Simulation summary

Ti on Cu sites at the (211) twin boundary in θ-CuAl2, substituting on the most open Cu site, one solute atom per 0.74 nm² / DFT (r2SCAN) (remark: not checked against measurements; the solute has traded sites with a host atom; the solute relaxes over 1 Å off that site) / solute segregation energy, referenced to a substitutional site in bulk CuAl2 (negative values favour segregation): -1.16 eV